First-principles data

Formula, Space group, Case, Functional, Remark, ΔE_sub [eV]
LaSbP2, Cm, "calcium substitutional on lanthanum, 1 in 9", PBEsol, -, 1.4
LiNbO3-type ZnGeO3, -, "cadmium substitutional on zinc, 1 in 8", PBEsol, -, 1.1
SrPtAs (strontium platinum arsenide), I4_1md, "yttrium substitutional on strontium, 1 in 10", PBEsol, -, -0.6
TlSbP2S6, P2_1, "bromine substitutional on sulfur (site 4 of 6), 1 in 24", HSE06, doubtful: it includes the strain energy of another functional's geometry, 1.2
half-Heusler ScRhTe, -, "platinum substitutional on rhodium, 1 in 8", PET-OMat-S+D3(BJ) (machine-learned potential), -, 0.4
body-centered cubic Nb, -, "substitutional platinum, 1 in 32", AM05, doubtful: it includes the strain energy of another functional's geometry, -1.8
BaSr3Sb2O, I4mm, "chlorine substitutional on oxygen, 1 in 5", r2SCAN, -, 2.7
LiH2OCl, Pmma, "F substituting for O, 1 in 8", PBEsol+D3(BJ), doubtful: it includes the strain energy of another functional's geometry, 4.5
Cs4AuHCl2, P2/m, "iodine substitutional on chlorine (site 1 of 2), 1 in 8", r²SCAN+D4, -, 0.7
NbIr2Rh intermetallic, P4/mmm, "zirconium substitutional on niobium, 1 in 8", r2SCAN, -, -0.8
cinnabar-type HgSe, -, "germanium substitutional on mercury, 1 in 12", LDA, doubtful: it includes the strain energy of another functional's geometry, 0.3
Cr23C6 (chromium carbide), Fm-3m, "calcium substitutional on chromium (12-fold site), 1 in 23", SevenNet-l3i5 (machine-learned potential), -, 2.6
Ti5Si3, P63/mcm, "W substituting for Si, 1 in 12", r²SCAN+D3(BJ)-ATM, -, 3.5
Y5Sn3 intermetallic, P6_3/mcm, "lanthanum substitutional on yttrium (15-fold site), 1 in 20", PET-OMat-S (machine-learned potential), -, 0.2
PdAsS, P213, "Te substituting for S, 1 in 8", HSE06, -, 0.5
W3MoS5Te3, P3m1, "niobium substitutional on tungsten (site 1 of 3), 1 in 9", r²SCAN+rVV10, -, -1.2
CoFe intermetallic, P-6m2, "aluminum substitutional on iron, 1 in 18", r²SCAN+rVV10, -, -0.7
Cu2Ga2S3Te, C2, "mercury substitutional on gallium, 1 in 8", HSE06, doubtful: it includes the strain energy of another functional's geometry, 2.0
La3YPt8, Cm, "Ni substituting for Pt (site 1 of 4), 1 in 24", r²SCAN+rVV10, -, 0.9
In2PAs, Cm, "carbon substitutional on phosphorus (site 1 of 4), 1 in 8", LDA, doubtful: it includes the strain energy of another functional's geometry, 3.4
Zr3SSe5, P3m1, "Sn substituting for Zr (site 1 of 3), 1 in 12", optB88-vdW, doubtful: it includes the strain energy of another functional's geometry, 4.1
In3GaP2Sb2, P1, "silicon substitutional on gallium, 1 in 4", mBEEF, doubtful: it includes the strain energy of another functional's geometry, 1.3
In3N2P, Cmc2_1, "cadmium substitutional on indium (site 3 of 3), 1 in 12", r²SCAN+D3(BJ)-ATM, -, 1.2
Sc3In3Ga2N8, P2/m, "Mg substituting for Ga (site 2 of 2), 1 in 4", r²SCAN+D3(BJ)-ATM, -, -0.8
ZrSe3, P21/m, "Ir substituting for Se (site 3 of 3), 1 in 24", r²SCAN-L, doubtful: it includes the strain energy of another functional's geometry, 3.6
3R-AgInO2, -, "tellurium substitutional on indium, 1 in 7", SCAN+rVV10, doubtful: it includes the strain energy of another functional's geometry, 3.7
Cd2Zn2S3Te, P3m1, "selenium substitutional on tellurium (next to 1 Cd and 3 Zn), 1 in 6", vdW-DF, doubtful: it includes the strain energy of another functional's geometry, -0.8
La2GeI2, -, "bromine substitutional on iodine in a sheet, 1 in 14", PET-MAD-S 1.6 (machine-learned potential), -, -0.6
YAlGeO5, Pbam, "silicon substitutional on aluminum, 1 in 4", r²SCAN-L, doubtful: it includes the strain energy of another functional's geometry, 3.5
SrPb2Ti3O9, Pm, "Sn substituting for Ti (site 2 of 3), 1 in 6", HSE06, doubtful: it includes the strain energy of another functional's geometry, 5.2
HPbSeBr, C2/m, "Te substituting for Br, 1 in 6", r2SCAN, doubtful: it includes the strain energy of another functional's geometry, 2.3
BiTaO4 (bismuth tantalum oxide), P-1, "platinum substitutional on bismuth (site 2 of 2), 1 in 4", revTPSS, doubtful: it includes the strain energy of another functional's geometry, 4.4